At the r2SCAN level, Mg2ScPd2 (C2/m, No. 12) (+1.6% uniaxial strain along [001]) shows a mean density of states in a window of roughly ±0.2 eV centred on EF of 0.459 states/eV per atom, an E_strained − E_unstrained of -0.122 meV per atom and a longitudinal stress in uniaxial tension (+) or compression (−) of -0.663 GPa.

According to HSE06, Ta2Nb2CN (P3m1, No. 156) (+2% biaxial strain in the (11-20) plane, other dimensions held) has a mean density of states in a window of roughly ±0.2 eV centred on EF of 0.326 states/eV per atom, an E_strained − E_unstrained of 20.98 meV per atom and a mean in-plane stress (negative in compression) of 11.75 GPa.